Simulation summary

Calculations on A15 trivanadium silicide in Pm-3n, cubic (-3% uniaxial strain along [110]) with PBEsol+DMFT yield a largest local d moment surviving at long times in the paramagnet of 0.269 Bohr magnetons, a largest instantaneous d-electron local moment of 1.871 Bohr magnetons and a mass enhancement factor of 1.280.

With PBEsol+DMFT, we obtain for Ta<sub>5</sub>Nb<sub>3</sub> in P4/mmm, tetragonal a largest local d moment surviving at long times in the paramagnet of 0.146 Bohr magnetons, a largest instantaneous d-electron local moment of 1.736 Bohr magnetons and a mass enhancement factor of 1.048.

With PBEsol+DMFT, we obtain for Sr<sub>2</sub>RuInO<sub>6</sub> in Fm-3m, cubic (on the lattice of Sr2RuAlO6) a largest local d moment surviving at long times in the paramagnet of 2.301 Bohr magnetons and a largest instantaneous d-electron local moment of 2.626 Bohr magnetons.

With PBEsol+DMFT, we obtain for CoAg<sub>5</sub> in Cmmm, orthorhombic (remark: not the ground state) a largest local d moment surviving at long times in the paramagnet of 1.877 Bohr magnetons and a largest instantaneous d-electron local moment of 1.953 Bohr magnetons.

Calculations on MgMnPt2 in Pmmm (at 1.5 GPa) with PBEsol+DMFT yield a largest local d moment surviving at long times in the paramagnet of 3.935 Bohr magnetons and a largest instantaneous d-electron local moment of 4.029 Bohr magnetons.

With PBEsol+DMFT, we obtain for Na3VH6 in R-3 a largest local d moment surviving at long times in the paramagnet of 2.133 Bohr magnetons and a largest instantaneous d-electron local moment of 2.406 Bohr magnetons.

With PBEsol+DMFT, we obtain for CaCo2Ge2 in I4/mmm a largest local d moment surviving at long times in the paramagnet of 0.098 Bohr magnetons, a largest instantaneous d-electron local moment of 1.387 Bohr magnetons and a mass enhancement factor of 1.283.

With PBEsol+DMFT, we obtain for CaVO2H in P4/mmm (remark: not the ground state) a largest local d moment surviving at long times in the paramagnet of 1.582 Bohr magnetons, a largest instantaneous d-electron local moment of 2.122 Bohr magnetons and a mass enhancement factor of 4.487.

With PBEsol+DMFT, we obtain for VCo<sub>3</sub>S<sub>4</sub> in P-43m, cubic a largest local d moment surviving at long times in the paramagnet of 0.474 Bohr magnetons, a largest instantaneous d-electron local moment of 1.782 Bohr magnetons and a mass enhancement factor of 1.725.

Calculations on TiSi<sub>3</sub>C<sub>4</sub> in P3m1, trigonal (+0.8% uniaxial strain along [0001]) with PBEsol+DMFT yield a largest local d moment surviving at long times in the paramagnet of 0.000 Bohr magnetons and a largest instantaneous d-electron local moment of 1.468 Bohr magnetons.

With PBEsol+DMFT, we obtain for RhVO<sub>4</sub> (rhodium vanadate) in I4<sub>1</sub>md, tetragonal a largest local d moment surviving at long times in the paramagnet of 0.027 Bohr magnetons and a largest instantaneous d-electron local moment of 1.413 Bohr magnetons.

With PBEsol+DMFT, we obtain for CoPt<sub>3</sub> in Pm-3m, cubic (-3% biaxial strain in the (001) plane) a largest local d moment surviving at long times in the paramagnet of 1.662 Bohr magnetons, a largest instantaneous d-electron local moment of 1.932 Bohr magnetons and a mass enhancement factor of 3.318.

Calculations on Au<sub>2</sub>NiIn in I4/mmm, tetragonal with PBEsol+DMFT yield a largest local d moment surviving at long times in the paramagnet of 0.166 Bohr magnetons, a largest instantaneous d-electron local moment of 0.967 Bohr magnetons and a mass enhancement factor of 1.476.

With PBEsol+DMFT, we obtain for Mo<sub>2</sub>InSn<sub>3</sub> in Fmm2, orthorhombic a largest local d moment surviving at long times in the paramagnet of 0.199 Bohr magnetons, a largest instantaneous d-electron local moment of 1.767 Bohr magnetons and a mass enhancement factor of 1.144.

Calculations on L12 NbZn<sub>3</sub> in Pm-3m, cubic with PBEsol+DMFT yield a largest local d moment surviving at long times in the paramagnet of 0.158 Bohr magnetons, a largest instantaneous d-electron local moment of 1.777 Bohr magnetons and a mass enhancement factor of 1.138.

With PBEsol+DMFT, we obtain for MnAl5 in P-62m (+0.5% biaxial strain in the (0001) plane) a largest local d moment surviving at long times in the paramagnet of 0.362 Bohr magnetons, a largest instantaneous d-electron local moment of 2.021 Bohr magnetons and a mass enhancement factor of 1.347.